First-principles data

the gas-phase reaction Ag(acac) → Ag + acac (acac: acetylacetonato) was studied in r²SCAN-D4//PBE0-D3(BJ) (remark: not checked against measurements), where its reaction enthalpy for bond cleavage at 298 K equals 228.4 kJ mol⁻¹.

Within ωB97M-V//ωB97X-D3(BJ), GeBr⁻ formation by electron attachment to gas-phase GeClBr with loss of a neutral chlorine atom (remark: not checked against measurements) is found to have an Eth (thermochemical, 0 K) of 2.70 eV.

Within r²SCAN, an In atom (bonded to 5 O and 1 H; to 5 O without the defect; 1.90 Å from the defect) at interstitial H (charge -1; as H on metal; nearest metals Zn at 1.7 Å, In at 1.9 Å, Zn at 2.3 Å, Zn at 2.9 Å and Ga at 3.1 Å) in a-InGaZnO (In:Ga:Zn = 1:1:2) (remark: not checked against measurements; a learned potential made the glass; usually not the lowest form at this charge; includes a lasting rearrangement of the glass; without the cell's charged background, about 0.2 eV higher per unit of positive charge; with the core hole its sign may differ) is found to have an In 1s BE shift (initial state only) vs. mean In BE of the defect-free film of -0.20 eV and an In 1s binding energy shift without final-state effects, relative to the same atom in the absence of the defect of -0.29 eV.

Within r²SCAN molecular dynamics, one impact of a neutral 15 eV He atom on bare (100) face of W (incident along the normal, on a line that passes 1.16 Å from W at the top and 1.63 Å from W at the top, slab at 0 K) (remark: not checked against measurements; one trajectory, not a mean) is found to have a number of the slab's bonds left broken (between the atoms that remain, after relaxing) of 0.00.

substitutional P on Sc sites at the Al3Sc(111)/O-terminated α-quartz SiO2(0001) coincidence interface (one solute atom per 0.87 nm², matched at 3:4 surface cells, rotated by 30°, SiO2 strained by 1.7% and 1.7%) was studied in PBEsol (remark: not checked against measurements; an idealized interface, with no sites tried inside the SiO2; the partner has distorted; a lower structure may exist; the solute relaxes over 1 Å off that site), where its min E_seg vs. substitutional solute in bulk Al3Sc (E_seg < 0: segregation favored) equals -2.88 eV.

an isolated neutral Na–Mg atom pair (lowest electronic state found, relative to the separate atoms) was studied in scalar-relativistic PBE0 (remark: not checked against measurements), where its interaction energy ΔE_int at 0.8 Å equals 94.23 eV, its interaction energy ΔE_int at 0.9 Å equals 57.53 eV, its interaction energy ΔE_int at 1 Å equals 36.22 eV, its interaction energy ΔE_int at 1.1 Å equals 23.73 eV, its interaction energy ΔE_int at 1.2 Å equals 16.26 eV and its interaction energy ΔE_int at 1.3 Å equals 11.67 eV.

Within PBE0-D3(BJ)/SMD//B3LYP-D4, the aqueous cleavage of the Si-O bond of SiF2-O in the ring SiF2O(SiH2O)4 (a cluster model of SiO2) by F⁻ (3 further explicit waters, etchant at 1 mol/L, associative path) (remark: this method missed its lab check) is found to have a maximum Gibbs energy rise from the reactants or any minimum to a later transition state at 25 °C of 45.5 kJ mol⁻¹ and a common logarithm of the transition-state theory (TST) rate per bond per second in 1 molar etchant at 25 °C of 4.8.

An O atom (neighbours Ga at 1.87 Å (which has 4 O), Ga at 1.92 Å (4 O), In at 2.11 Å (5 O); 2.56 Å from the defect) at an O vacancy (charge +2; the missing O was bonded to 2 In and 2 Ga; nearest metals Ga at 2.2 Å, In at 2.3 Å, Ga at 2.3 Å, In at 2.7 Å and Zn at 3.0 Å) in amorphous InGaZnO4 was studied in r²SCAN (remark: such values missed their lab check; a learned potential made the glass; includes a lasting rearrangement of the glass), where its ¹⁷O NMR quadrupolar coupling parameter C_Q equals 6.55 MHz and its electric field gradient asymmetry parameter equals 0.33.

Within HSE06, the point defect Zr_Si in α-quartz silicon dioxide (P3_221) (charge -1, spin 1/2, about C2 symmetry, nucleus: Zr with 4 O at 2.00 to 2.02 Å, part of the defect and with the most spin) (remark: not checked against measurements; a lower, rearranged state exists) is found to have an e²qQ/h (⁹¹Zr) of -59.7 MHz and an asymmetry parameter η of 0.25.

An O atom (of a hydroxyl; neighbours In at 2.22 Å (which has 6 O), In at 2.29 Å (6 O), In at 2.36 Å (7 O); H at 0.971 Å; 0.97 Å from the defect) at interstitial H (charge +1; as a hydroxyl; nearest metals In at 2.7 Å, Ga at 2.7 Å, In at 2.8 Å, In at 2.8 Å and Ga at 3.2 Å) in a-InGaZnO (In:Ga:Zn = 4:2:3) (1 eV broadening, energy scale calibrated to ZnO's measured peak) was studied in r²SCAN with half a core hole (remark: such values missed their lab check; a learned potential made the glass), where its photon energy at which the O K-edge absorption cross section first reaches 0.25 Mb equals 533.84 eV, its O K-edge XAS centroid (528–548 eV) equals 539.59 eV, its X-ray absorption peak energy Ep (O K edge, 1st of 2 peaks) equals 535.7 eV and its O K-edge photoabsorption peak location (no. 2 of 2) equals 540.5 eV.

Within scalar-relativistic r²SCAN, an isolated neutral Be–As atom pair (lowest electronic state found) is found to have an energy of the second-lowest electron configuration found relative to the lowest at r = 1.3 Å of 0.45 eV, an energy of the second-lowest electron configuration found relative to the lowest at r = 1.4 Å of 0.12 eV, an energy of the second-lowest electron configuration found relative to the lowest at r = 1.5 Å of 0.61 eV, an energy of the second-lowest electron configuration found relative to the lowest at r = 1.6 Å of 0.98 eV, an energy of the second-lowest electron configuration found relative to the lowest at r = 1.8 Å of 0.37 eV and an energy of the second-lowest electron configuration found relative to the lowest at r = 2 Å of 0.12 eV.

CH3C adsorbed on Si-terminated CoSi2(111) was studied in rev-vdW-DF2 (remark: this method missed its lab check), where its E_form using CH4 gas and H2 gas as references equals 2.39 eV.

an isolated neutral Na–Zr atom pair (lowest electronic state found, head-on collision, by centre-of-mass energy) was studied in scalar-relativistic Hartree-Fock (remark: not checked against measurements), where its distance of closest approach r0 at E = 1 eV equals 2.425 Å, its distance of closest approach r0 at E = 3 eV equals 2.001 Å, its distance of closest approach r0 at E = 10 eV equals 1.597 Å, its distance of closest approach r0 at E = 30 eV equals 1.292 Å, its distance of closest approach r0 at E = 100 eV equals 0.956 Å and its distance of closest approach r0 at E = 300 eV equals 0.701 Å.

Within r²SCAN, the 12 O atoms (those within 4 Å of the defect) at an O vacancy (charge +2; the missing O was bonded to 3 In; nearest metals In at 2.3 Å, In at 2.6 Å, In at 2.6 Å, Zn at 2.9 Å and In at 2.9 Å) in a-InGaZnO (In:Ga:Zn = 5:1:3) (remark: not checked against measurements; a learned potential made the glass; without the cell's charged background, about 0.2 eV higher per unit of positive charge) is found to have an initial-state contribution to the mean oxygen 1s binding-energy shift from the same atoms in the absence of the defect of 0.25 eV.

Within HSE06 (partly with r²SCAN force constants) + T-matrix and Boltzmann transport, the point defect Br_N in hexagonal gallium(III) nitride (charge +2, no free-carrier scattering, 1e20 defects/cm³) (remark: the same calculation in r2SCAN missed its lab check on dopants that give free carriers) is found to have a mean inverse phonon lifetime at 1 THz from the defect mass difference alone of 0.040 ns⁻¹, a mean inverse phonon lifetime at 1.5 THz from the defect mass difference alone of 0.21 ns⁻¹, a mean inverse phonon lifetime at 2 THz from the defect mass difference alone of 0.74 ns⁻¹, a mean inverse phonon lifetime at 3 THz from the defect mass difference alone of 5.3 ns⁻¹, a mean inverse phonon lifetime at 4 THz from the defect mass difference alone of 27 ns⁻¹ and a mean inverse phonon lifetime at 6 THz from the defect mass difference alone of 14 ns⁻¹.

Within ωB97M(2) with measured sublimation enthalpies and rev-vdW-DF2's formation energy of the solid, the reaction Ru(EtCp)2(g) + 3/2 SiH3Cl(g) → RuSi(s) + 2 cyclo[C(CHCH3)CHCHCHCH](g) + 1/2 SiHCl3(g) + 3 H2(g) (remark: the same calculation in ωB97M-V missed its lab check) is found to have a heat of reaction at 298 K (ΔH) of 1.79 eV.